amorphous Al₀.₇₄La₀.₁₉Zr₀.₀₇O₀.₈N₀.₄₉ by r²SCAN with HSE06's shift (remark: a learned potential made the glass) -> theoretical optical band gap (Tauc) 4.17 eV, index of refraction at 633 nm 2.008